Simulation summary

| Crystal | Space group | Functional | Result | experiment |
|---|---|---|---|---|
| c-In$_{2}$O$_{3}$ | - | r²SCAN+U | D$_{calc}$ 7.04 g cm⁻³ | density 7.179 g/cm³ (D5_3) |
| Sr$_{4}$As$_{2}$O | I4/mmm, tetragonal | HSE06 with spin-orbit coupling | calculated VBM–CBM gap 1.8 eV | - |